Simulation summary

compound & case & functional & lowest Wiberg bond order from Te to F & highest Wiberg bond order from Te to F & Wiberg bond order from Te to oxo & Wiberg bond order from Te to hydroxide \\
\hline
aqueous [TeOF4(OH)]⁻ & octahedral, singlet & ωB97M-V/SMD//B3LYP-D4 with no outer waters & 0.47 & 0.48 & 1.03 & 0.64 \\